First-principles data

optB88-vdW//rev-vdW-DF2 run on CH2CH adsorbed on Si-terminated CoSi2(111) (remark: the same calculation in rev-vdW-DF2 missed its lab check) finished: ΔE_f [CH4(g)/H2(g) reference] = 1.79 eV
DFT (r2SCAN) run on Si-I, point defect N(i), q = +1, C2v finished: shortest defect bond length d_N-Si from a single-k-point calculation in the 64-site supercell = 1.695 Å, total spin moment m_spin = 0 μ_B
optB88-vdW//rev-vdW-DF2 run on AlH3/W(110) (remark: the same calculation in rev-vdW-DF2 missed its lab check) finished: E_ads (negative if bound) = -3.36 eV, E_form (ref. Al(s), H2(g)) = -2.15 eV
DFT (r2SCAN) run on MoSi2 [I4/mmm], C11b-type structure, fully relaxed shear deformation in the (001)[110] system finished: energy increase ΔE relative to the unsheared crystal at 1.4% shear strain = 1.7 meV per atom, energy increase ΔE relative to the unsheared crystal at 3.5% shear strain = 10.9 meV per atom, energy increase ΔE relative to the unsheared crystal at 7% shear strain = 43.2 meV per atom, energy increase ΔE relative to the unsheared crystal at 10.5% shear strain = 95.7 meV per atom, energy increase ΔE relative to the unsheared crystal at 14% shear strain = 166.0 meV per atom, energy increase ΔE relative to the unsheared crystal at 17.5% shear strain = 251.8 meV per atom
LAK on r²SCAN geometries run on amorphous In-Zn oxide (In:Zn = 2:1), O atom (neighbours Zn at 2.02 Å (which has 4 O), Zn at 2.03 Å (4 O), In at 2.11 Å (3 O), In at 2.38 Å (6 O); 1.67 Å from the defect) at an O vacancy (charge +1; the missing O was bonded to 1 In and 3 Zn; nearest metals Zn at 1.9 Å, Zn at 2.4 Å, In at 2.4 Å, Zn at 2.5 Å and In at 3.3 Å) (remark: not checked against measurements; a learned potential made the glass; this form is never the stable one in HSE06) finished: A_iso(¹⁷O) = -64.7 MHz, ¹⁷O hyperfine tensor eigenvalue closest to zero = -48.5 MHz, ¹⁷O hyperfine principal value (intermediate in magnitude) = -48.8 MHz, ¹⁷O hyperfine tensor eigenvalue of greatest magnitude = -96.9 MHz
DFT (r2SCAN) run on cubic InAs [F-43m], point defect Ta(In), charge state +2 (remark: the host's gap nearly or wholly closes in this functional) finished: Ta–As bond-stretching force constant (4 nearest As neighbours) = 8.9 eV/Å²
ωB97M-V/SMD//B3LYP-D4 run on third transition state in the aqueous cleavage of the Si-O bond of Si(OH)3-OSi(OH)3 (a cluster model of SiO2) by H2O2 (keeping its O-O bond), 3 further explicit waters, etchant at 1 mol/L, associative path; at this point: Si-O breaks finished: bond order (Wiberg) of the Si–O linkage to the departing fragment = 0.21, IAO charge on the central Si atom = 1.91 e, partial charge on the leaving oxygen from intrinsic atomic orbital analysis = -0.88 e
DFT (PBEsol) run on iron-doped ZrO2, antipolar orthorhombic phase (Pbca), 12.5% of cation sites doped, 3.12% of oxygen sites vacant as compensation, zero external stress, random alloy modelled by one Zr28Fe4O62 SQS (remark: not checked against measurements) finished: relative energy (polar Pca2_1 phase = 0) = 10.1 meV per formula unit
ωB97M-V//ωB97X-D3(BJ) run on the gas-phase dissociative ionization e⁻ + Ru(EtCp)Me(CO) → Ru(EtCp)Me⁺ + CO + 2 e⁻ (remark: not checked against measurements) finished: 0 K thermochemical limit for the reaction = 8.52 eV
LAK on r²SCAN geometries run on amorphous In-Zn oxide (In:Zn = 1:5), O atom (neighbours Zn at 1.97 Å (which has 3 O), Zn at 1.97 Å (4 O), Zn at 1.98 Å (4 O), In at 2.13 Å (5 O); 3.66 Å from the defect) at an O vacancy holding one H (charge +1; as H on metal; the missing O was bonded to 1 In and 3 Zn; nearest metals Zn at 1.9 Å, Zn at 2.0 Å, In at 2.4 Å, Zn at 2.8 Å and Zn at 3.1 Å) (remark: such values missed their lab check; a learned potential made the glass) finished: oxygen-17 quadrupolar coupling C_Q = -2.87 MHz, quadrupolar asymmetry = 0.41
LAK on r²SCAN geometries run on gallium zinc oxide (amorphous, 5 Ga per 1 Zn), O atom (neighbours Ga at 1.86 Å (which has 5 O), Zn at 1.89 Å (3 O), Zn at 1.99 Å (4 O), Zn at 2.40 Å (4 O); 2.38 Å from the defect) at an O vacancy holding two H (charge +1; as two H on metals; the missing O was bonded to 2 Ga and 2 Zn; nearest metals Ga at 2.0 Å, Zn at 2.0 Å, Zn at 2.3 Å, Ga at 2.4 Å and Ga at 3.3 Å) (remark: a learned potential made the glass; this form is never the stable one in HSE06) finished: A_iso(¹⁷O) = -43.0 MHz, ¹⁷O hyperfine tensor eigenvalue closest to zero = -10.0 MHz, ¹⁷O hyperfine principal value (intermediate in magnitude) = -11.0 MHz, ¹⁷O hyperfine tensor eigenvalue of greatest magnitude = -107 MHz
DFT (r2SCAN) run on CdTe [F-43m], undissociated 60° dislocation, dislocation with b = 1/2⟨110⟩ lying along ⟨110⟩ in the (111) slip plane, lowest-lying core structure located, periodic dipole model, 22 Å between cores (remark: not checked against measurements) finished: prelogarithmic energy factor = 0.210 eV/Å, mean dislocation formation volume per unit length for the Cd and Te cores = -0.7 Å³/Å